| Compound | Space group | Theory | Total magnetic moment per atom [μ_B/atom] |
|---|---|---|---|
| Cs3Sb3O8 | P-3m1, no. 164 | r2SCAN | 0.00 |
| ZnAlN | P3, no. 143 | r2SCAN | 0.00 |